Simulation summary

HSE06 gives Zn2Ge2As3P (space group C2) a net magnetic moment μ of 0.00 Bohr magnetons per atom.